First-principles data

hydroxylated α-Al2O3(0001), with 15.3 bridging OH per nm², ordered monolayer of the aminosilane C12H29NSi (O-H* + R-SiMe2(NMe2) → O-SiMe2R* + HNMe2, R = octyl), 2.56 molecules per nm², 2 per cell; rev-vdW-DF2 (remark: this kind of calculation missed its lab check); monolayer thickness (from the uncoated surface's top atom to the molecules', not counting H) 9.9 Å